Calculated properties

## ScZrPt6 (R-3m, #166)
DFT (r2SCAN) results
bulk elastic modulus: 231 GPa

## CoTcO3 (R-3, #148)
r²SCAN+U results
mean atomic volume: 10.8 Å3/atom

## Ni2Pd11Sn3 (P4/mmm)
DFT-PBEsol results
formation energy: -0.37 eV atom⁻¹

## Rb5GeO3(NH)(NH2) (P-1)
G₀W₀@r²SCAN, before the exciton results
calculated fundamental gap from G0W0 without electron–hole interaction: 4.06 eV

## W2RhZn (P4/nmm, #129)
DFT (r2SCAN) results
calculated density: 15.07 g/cm³
formation energy ΔEcp relative to the most competing phases: 54 meV atom⁻¹
electronic density of states at the Fermi level N(EF): 0.42 per eV per atom

## Ti3N2 (Cmc2_1, #36), spin polarization neglected
DFT (r2SCAN) results
calculated bandgap: 0.00 eV

## Ti5Co8Ir2In5 (I4/m, #87)
DFT (r2SCAN) results
elastic shear modulus: 86 GPa
elastic modulus (E): 218 GPa

## NiAuSn2Bi4 (P21/m)
r²SCAN+rVV10 results
formation energy: -0.05 eV atom⁻¹

## Th3P2N2 (R-3m, #166)
DFT (r2SCAN) results
formation energy: -1.77 eV atom⁻¹

## HfZr2C (R-3m)
DFT (r2SCAN) results
mean atomic volume: 18.6 Å3/atom

## Sr2YMnO5 (Cmcm, #63)
r²SCAN+U results
remark: the magnetic order is undecided
net magnetization: 0.44 μB/atom

## MnFeHfN3 (R3m, #160)
DFT (r2SCAN) results
calculated density: 7.87 g/cm³
formation energy ΔEcp relative to the most competing phases: 69 meV atom⁻¹
cohesive energy Ec: 5.66 eV atom⁻¹
electronic density of states at the Fermi level N(EF): 0.40 per eV per atom

## Re2FePd (P-6m2, #187)
DFT (r2SCAN) results
mean atomic volume: 14.0 Å3/atom

## Zn2BeTe3 (P3_1, #144)
hybrid DFT (HSE06) results
calculated bandgap: 2.83 eV

## Mg4Hf4V3N11 (C2/m, #12)
DFT (r2SCAN) results
bulk elastic modulus: 219 GPa

## In2MoO5 (Pnma, #62)
r²SCAN+U results
calculated bandgap: 0.49 eV